Computed values

| formula | space group | method | lowest zone-center optical phonon frequency (negative if imaginary) [cm^-1] |
|---|---|---|---|
| trigonal InGa5As6 | P3m1, No. 156 | GFN1-xTB (tight binding) | 23.46 |